Computed values

1. Sn5S2Se2Te in R3m, +2.4% biaxial strain in the (10-10) plane, other dimensions held: r2SCAN ⟨σ∥⟩ (tension positive) 1.583 GPa
2. CdHg4S2Se3 in R3m: r2SCAN50 theoretical VBM–CBM gap 2.44 eV
3. Sr2SiO4 in I4/mmm, on the lattice of Ca2SiO4: PBEsol (remark: without LO-TO splitting) highest phonon wavenumber at q = 0 (without LO–TO splitting) 741 cm⁻¹
4. InAl3N3P in Amm2, on the lattice of GaAl3N3P: PBEsol density of states within about 0.2 eV of the Fermi energy 0.097 states/eV per atom
5. V2Os3 in I4/mmm: PET-OMat-S (machine-learned potential) lowest ω_opt(Γ) (< 0 if imaginary) 59.98 cm⁻¹
6. MgCdCu4O6 in Pmm2: MACE-MPA-0 (machine-learned potential) bulk modulus K 76 GPa
7. Fe6Pt4NiPd in I4/mmm: HSE06 theoretical VBM–CBM gap 0.00 eV
8. CdPbSe2 in C2/m: PBEsol (remark: doubtful) mean high-frequency relative permittivity 18.15, orientationally averaged refractive index in the long-wavelength limit 4.260